Calculated properties

IrRh5Co8 (C2) by MACE-MPA-0 (machine-learned potential) -> mean atomic volume 12.6 A^3/atom
Ti8In2N4SeS (Imm2) by r2SCAN meta-GGA -> mean atomic volume 13.5 A^3/atom
TaPt (P4/nmm) by r2SCAN meta-GGA -> mean atomic volume 16.7 A^3/atom
L12 ScIr3 by SOGGA -> mean atomic volume 14.7 A^3/atom